First-principles data

ruthenium monosilicide (Pm3̄m, no. 221), shear plane (001), shear direction [100], remaining stresses zero by r2SCAN (remark: past the first instability in r2SCAN) → stiffness of the softest long-wavelength acoustic mode at a shear strain of 14% 57.6 GPa, stiffness of the softest long-wavelength acoustic mode at a shear strain of 17.5% 45.7 GPa, stiffness of the softest long-wavelength acoustic mode at a shear strain of 28% 13.7 GPa
zirconia (P4₂/nmc, no. 137), tetragonal structure, uniaxial tension along [110], other stresses relaxed by r2SCAN → stiffness of the softest long-wavelength acoustic mode at a tensile strain of 2.5% 11.9 GPa